Calculated properties

r²SCAN gives AlInPSb [No. 160] a volume of 27.5 Å³ per atom.

GGA-PBEsol gives MoW$_7$ [No. 115] (-2% strain applied along the [110] axis) a volume of 15.8 Å³ per atom.

RPBE predicts that Fe3Co2Cu7 [P-4m2] (at 16 GPa) has a net magnetic moment of 0.92 μB per atom.

HSE03 predicts that ZrSe$_2$ [No. 29] has a computed band gap of 1.09 eV. Measurements on ZrSe2 (phase not stated) find a band gap of 1.2 eV (single crystal, 298 K, indirect, E perpendicular to c, optical transmission).

MEAM (force field) gives Fe$_2$Mn [No. 12] a bulk modulus of 148 GPa.

GLLB-SC predicts that rock-salt NaBr (at 4.5 gigapascals) has a hole mass (harmonic mean over directions) of 1.007 m_e.

HSE06@PBE gives HfO2 [P42/nmc] (-2% uniaxial strain along [001]) a computed band gap of 6.32 eV. As measured, unstrained HfO2 (phase not stated) has a band gap of 5.9 eV.

GGA-PBEsol gives Nb$_2$SnPb$_3$O$_9$ [No. 164] (in the Ba$_3$SnNb$_2$O$_9$ lattice) a hole mass (harmonic mean over directions) of 1.503 m_e.

GGA-PBE gives Hf3ZrV2 [Fd-3m] a lattice constant a of 12.29 Å.

GGA-PBE gives a sheet of GeS an ionization potential of 5.12 eV.

GGA-PBEsol predicts that TiSi3O8 [P-3m1] (P3m1 order with 20% unlike pairs) has an energy relative to the P3m1 order with 50% unlike pairs of 14.99 meV/atom.

r²SCAN gives CaAl2TiO6 [P4/mmm] a mean electron effective mass of 0.96 electron masses.

TPSS predicts that GaIn$_5$PAs$_5$ [No. 156] (+1.5% equibiaxial strain in (0001)) (remark: doubtful: the gap is so narrow that the bands may be crossed or inverted) has a computed smallest direct gap of 0.075 eV.

GW (G₀W₀@PBE) predicts that B2 KCl [No. 221] (in the TlCl lattice) has a computed smallest direct gap of 7.848 eV. In experiments on unstrained KCl (NaCl type, Fm-3m), the band gap is 8.5 eV.

GFN1-xTB (tight binding) predicts that AlGa$_3$O$_6$ [No. 8] has a volume of 11.1 Å³ per atom.

SCAN gives In$_3$P$_2$As [No. 156] (-0.75% equibiaxial strain in (0001)) a volume of 26.1 Å³ per atom.

PET-MAD-S 1.6 (machine-learned potential) predicts that VTi [No. 166] has an energy relative to the P-6m2 structure of 3.50 meV/atom.

r²SCAN predicts that SnSi$_3$C$_2$Ge$_2$ [No. 25] (+2% equibiaxial strain in (001)) has a volume of 17.0 Å³ per atom.

GGA-PBE gives L10 InMg (-2% equibiaxial strain in (110)) (remark: without LO-TO splitting) a highest zone-center phonon frequency of 196 cm⁻¹.

PET-OMat-S (machine-learned potential) gives Ga$_2$Cr$_3$V$_3$ [No. 25] (under +3.38% shear between [001] and [010]) an energy relative to the unstrained cell of 3.472 meV/atom and a shear stress of 2.488 GPa.

GGA-PBEsol predicts that TaC [No. 186] has a density of states within about 0.4 eV of the Fermi level of 0.383 states/eV per atom.

GGA-PBEsol predicts that NbFeCa$_2$O$_6$ [No. 123] (remark: doubtful) has a net magnetic moment of 0.24 μB per atom.

MACE-MPA-0 (machine-learned potential) gives MgSiO$_3$ [No. 12] ((100)-plane biaxial strain: +3%, cell clamped out of plane) a lowest optical phonon at the zone centre (negative if imaginary) of 144.3 cm⁻¹.

PBE0 gives B1 LiCl a computed band gap of 8.37 eV. As measured, it has a band gap of 9.5 eV (approximate, exciton absorption not clearly separated, optical absorption).